amorphous SiO$_2$ with 4.1 OH/nm², bis(acetylacetonato)dicarbonylruthenium adsorbed, 10 Pa gas pressure, 1.45 nm² cell by transition-state theory on optB88-vdW//r2SCAN+rVV10 (remark: not checked against measurements; one patch of a glass that a learned potential made; the slab has a lower form) => log10 θ$_{eq}$ of the intact molecule at 250 °C, neglecting reactions -2.3
surface step NH$_3$* + F* ⟶ NH$_2$* + HF* on CoSi$_2$(111) terminated by Si by r2SCAN+rVV10//rev-vdW-DF2 (remark: not checked against measurements) => Δ$_r$E for separately adsorbed species 0.99 eV
product complex of the vapor-phase ligand redistribution TaF$_5$ + Al(CH$_3$)$_3$ → Ta(CH$_3$)F$_4$ + Al(CH$_3$)$_2$F, singlet state by ωB97X-D3(BJ) => Ta–F separation for the bond that undergoes scission in the reaction 2.09 Å, Ta-F Mayer bond order (bond broken by the reaction) 0.48, Al–C separation for the bond that undergoes scission in the reaction 3.50 Å, Al-C Mayer bond order (bond broken by the reaction) 0.00, Ta-C bond distance (bond that forms during the reaction) 2.16 Å, Mayer bond order of the Ta–C bond formed in the reaction 1.12
hydroxylated anatase TiO2(001), with 4.7 terminal OH per nm², after replacing 1.6 OH per nm² by F, 1.28 nm² cell by r2SCAN+rVV10 (remark: a rebuilt layer, which a real surface needn't reach) => mean net atomic charge (Bader) before modification, surface Ti that gains 1 added F neighbors 2.31 e, Q$_{Bader}$ (mean, after modification) of surface Ti bonded to 1 added F 2.35 e, initial mean bond distance to back-bonded O neighbours, intact bonds, for surface Ti that takes up 1 added F 1.954 Å, post-modification average Ti–O back-bond distance (unbroken bonds) at surface Ti sites with 1 added F 1.935 Å
Mo (Im-3m), free-standing 0.95 nm thick (100) film, 6 atomic layers by PBEsol on rescaled r2SCAN geometries (remark: not checked against measurements) => energy ΔE above the bulk crystalline phase (T = 0 K) 0.721 eV atom⁻¹, excess energy normalized by the nominal surface area at 0 K 3.54 J m-2
the gas-phase reaction PH2(NMe2) → PH2 + NMe2 by ωB97M-V//PBE0-D3(BJ) (remark: not checked against measurements) => bond-breaking enthalpy at 298 K 280.6 kJ/mol, Gibbs free energy of reaction at 298 K and 1 bar 230 kJ/mol, Gibbs free energy of reaction at 500 K and 1 bar 196 kJ/mol, Gibbs free energy of reaction at 700 K and 1 bar 162 kJ/mol
gaseous RuCl2(OH)⁺, triplet, cation of: dichloro(hydroxo)ruthenium by ωB97M-V//ωB97X-D3(BJ) => quintet-state electronic energy with respect to the triplet state 0.36 eV
gas-phase dissociative electron attachment e⁻ + Zn(OEt)2 → Zn(OEt)⁻ + OEt by B2GP-PLYP-D3(BJ)//ωB97X-D3(BJ) (remark: not checked against measurements; a structure keeps a stray imaginary mode) => 0 K thermochemical threshold energy 1.92 eV
amorphous In-Ga-Zn oxide (In:Ga:Zn = 1:1:4), Zn atom (with a share of the trapped electrons; neighbours O at 2.01, 2.02 and 2.04 Å; nearest metal Zn at 2.55 Å; 1.87 Å from the defect) at an O vacancy (charge 0; the missing O was bonded to 4 Zn; nearest metals Zn at 1.7 Å, Zn at 1.9 Å, Zn at 1.9 Å, Zn at 3.0 Å and In at 3.4 Å) by r2SCAN (remark: not checked against measurements; a learned potential made the glass; with the core hole its sign may differ) => initial-state zinc 1s core-electron binding energy minus its mean value in the film without defects 0.60 eV, initial-state chemical shift of the Zn 1s XPS binding energy from the same atom's defect-free value 0.51 eV
gaseous MoCp(CO)2⁻, singlet, anion of: dicarbonyl(cyclopentadienyl)molybdenum by ωB97X-D3(BJ) => zero-point vibrational energy (ZPVE) 2.777 eV
gas-phase addition reaction of WOF$_4$ with SiH$_4$ giving W(SiH$_3$)(OH)F$_4$ by PW6B95-D3(BJ)//ωB97X-D3(BJ) (remark: not checked against measurements) => enthalpy of reaction at 298 K 107.2 kJ/mol
the product complex of the gas-phase ligand exchange TiF4 + SiH(CH3)3 → TiHF3 + SiF(CH3)3, singlet by ωB97X-D3(BJ) => S$_{rel}$ (298 K, 1 bar, separated reactants as zero) -134.4 J/(mol K), Σq_Hirshfeld (atoms of reactant 1) -0.20 e
α-Al$_2$O$_3$ (surface orientation (0001), no adsorbates), ordered monolayer of the thiol C6HF5S (R-SH → RS* + H*, R = pentafluorophenyl, H* on a surface anion), packing density 3.41 molecules/nm², 2 per supercell by r2SCAN+rVV10 on rev-vdW-DF2 geometries (remark: not checked against measurements) => energy of reaction per attached molecule starting from the unfunctionalised substrate and the gas (negative if downhill) -2.07 eV
OH⁻-induced rupture of the Si–Cl bond of Si(OH)$_3$-Cl in aqueous media, extra explicit H2O: 3, etchant: 1 mol/L, pathway: direct, no adduct by ωB97M-V/SMD//B3LYP-D4 (remark: this method missed its lab check) => gas-phase electronic energy term in the Gibbs free energy barrier ΔG‡ at 25 °C 50.1 kJ/mol, continuum solvation term of the activation Gibbs energy ΔG‡ at 25 °C -4.8 kJ/mol, ΔZPE term of the free-energy barrier ΔG‡ at 25 °C -5.3 kJ/mol, ΔH$_{therm}$ contribution to ΔG‡(25 °C) 2.5 kJ/mol, entropy term (-TΔS) of the free energy barrier at 25 °C -6.3 kJ/mol
wurtzite AlN with Mg on 25% of the cation sites and Ta on 12.5% of the cation sites, (0001) film at -1% biaxial strain, one quasi-random Al30Mg12Ta6N48 cell by r2SCAN+rVV10 => mass per unit volume 4.417 g cm⁻³, effective polar phonon frequency perpendicular to c 622 cm-1, effective polar phonon frequency parallel to c 553 cm-1
the gas-phase reaction HN(CH3)2 → CH3NCH2 + H2 by transition-state theory on ωB97M(2)//PBE0-D3(BJ) with Lindemann falloff (remark: the same calculation in ωB97M-V missed its lab check on main-group rates) => log10 k (s⁻¹) at 300 °C in 100 Pa N$_2$ -26.0